First-principles data

clean Cu(111) surface versus an a-SiO₂ surface with 4.1 OH groups per nm², initial uptake of HfCl4 after the inhibitor acetic acid (100 Pa; a full layer wherever it stays), at 10 Pa precursor by transition-state theory on rev-vdW-DF2//r²SCAN+rVV10 (no better than guessing on published processes) (remark: this method missed its lab check on sticking probabilities; first steps on ideal surfaces, not a film's selectivity; one patch of a glass that a learned potential made; the slab has a lower form; this approach missed its lab check on selectivity; uptake on Cu(111) is rough; uptake on SiO2 may be too low) -> log10 uptake rate on Cu(111) minus log10 uptake rate on SiO₂ at 150 °C 5.2